{"formula": "hydroxylated monoclinic HfO2(-111), with 2.3 terminal OH, 2.3 bridging OH and 2.3 H2O per nm²", "case": "reaction O-H* + SiH3(NiPr2) → O-SiH3* + HNiPr2 (first ligand exchange), 1.31 nm² cell", "xc": "r2SCAN+rVV10", "transition-state interatomic distance of the H–N bond made in the reaction [Å]": 1.35, "transition-state interatomic distance of the Si–O bond made in the reaction [Å]": 2.59, "TS bond length of the O–H bond that is cleaved [Å]": 1.17, "TS bond length of the Si–N bond that is cleaved [Å]": 1.86, "νi(TS), lower bound [cm-1]": 795}
{"formula": "OH- and H-passivated Si(100)-2×1 with one of each per dimer, lined up on opposite sides of the dimer row", "case": "reaction O-H* + Ta(NMe2)5 → O-Ta(NMe2)4* + HNMe2 (first ligand exchange), 1.18 nm² cell", "xc": "r2SCAN+rVV10", "TS bond length of the new H-N bond [Å]": 1.54, "TS bond length of the new Ta-O bond [Å]": 2.42, "TS bond length of the scissile O-H bond [Å]": 1.07, "TS bond length of the scissile Ta-N bond [Å]": 2.15}